Within HSE06 ΔSCF on r²SCAN geometries, substitutional Se on the O site (Se_O) in baddeleyite-type HfO₂ (charge +2, on the O site with 3 Hf at 2.04 to 2.14 Å, atom: Hf with 6 O at 2.03 to 2.22 Å and 1 Se at 2.63 Å, 2.3 Å from the defect) (remark: such values missed their lab check, which had only other elements; the frozen core may make Hf's shifts 10 to 20% too large) is found to have a core-level Hf 4f binding-energy shift (relative to the perfect crystal) of 0.40 eV.